Task: estimate the rVV10 result for Pd2AgSb (Fm-3m, no. 225).
Answer: volume per atom 18.0 A^3/atom

Q: What does HSE06 hybrid DFT give for LiMg3Zn6Al2 (R3m, no. 160)?
A: The computed bandgap is 0.00 eV.

Task: estimate the mBJ result for CdHg2ZnS3Se (Pm).
Answer: effective mass of electrons 0.17 m_e

Task: estimate the r2SCAN meta-GGA result for InAlP2 (P3m1, no. 156) (under biaxial strain of -1.5% in the (0001) plane).
Answer: strain perpendicular to the (0001) plane 0.740 %

Q: What does HSE06+D3(BJ) give for Ti2PtS4Se2 (P3m1, no. 156)?
A: The G_VRH is 35.90 GPa, the Young's modulus (Voigt–Reuss–Hill average) is 87.56 GPa, the single-crystal elastic constant C11 is 158.0 GPa, the single-crystal elastic constant C12 is 39.99 GPa, the single-crystal elastic constant C13 is 21.47 GPa and the single-crystal elastic constant C33 is 54.27 GPa.

Task: estimate the DFT-LDA result for Pd2AuAl (P4/mmm).
Answer: N(E) within ~0.2 eV of EF 0.294 states/eV per atom, avg. Fermi velocity vF 8.149 10⁵ m/s, G_VRH 55.80 GPa, Young's modulus (Voigt–Reuss–Hill average) 152.9 GPa, single-crystal elastic constant C11 252.4 GPa and single-crystal elastic constant C12 155.4 GPa

Q: What does OFR2 give for scandium sesquiselenide (R-3c, no. 167)?
A: The hole effective mass (harmonic mean over directions) is 0.323 m_e.

Task: estimate the HSE06 hybrid DFT result for Ca5Te3SSe (Cm, no. 8).
Answer: wavenumber of the lowest-lying optical phonon at the Brillouin zone centre (negative if imaginary) 63.79 cm-1

Q: What does r2SCAN meta-GGA give for MgZnSi2Sb3P (P1, no. 1) (uniaxial [001] strain of +1.6%)?
A: The strain energy is 1.784 meV atom⁻¹ and the axial stress under uniaxial loading (tensile positive) is 1.363 GPa.

Task: estimate the r2SCAN meta-GGA result for Fe6SnSi (P4/mmm, no. 123) (remark: doubtful: it relaxed to a cell whose proportions differ from the given one's by over 8%).
Answer: net magnetization 1.86 μB per atom

Task: estimate the r2SCAN+SOC result for CuPtAg4 (C2/m, no. 12).
Answer: volume per atom 16.0 A^3/atom

Q: What does rMS-RPBEl give for BaRuFeS6 (P-6m2)?
A: The volume per atom is 23.4 A^3/atom.

Q: What does vdW-DF3-opt1 give for BaMgO2 (P4/nmm, no. 129)?
A: The volume per atom is 15.0 A^3/atom.

Task: estimate the DFT (PBEsol) result for CaGa2SiPN3 (Cm) (remark: doubtful).
Answer: hole effective mass (harmonic mean over directions) 1.402 m_e

Q: What does optB88-vdW give for chalcopyrite copper gallium ditelluride?
A: The computed bandgap is 0.00 eV.
In experiments on it, the band gap is 1.18 eV (chalcopyrite).

Task: estimate the PBEsol+U result for chalcopyrite zinc tin diarsenide (uniaxial [001] strain of -2.4%) (remark: doubtful: the gap is so narrow that the bands may be crossed or inverted).
Answer: computed direct band gap 0.046 eV
In the lab, unstrained ZnSnAs2 (chalcopyrite, I-42d) shows a band gap of 0.73 eV (300 K).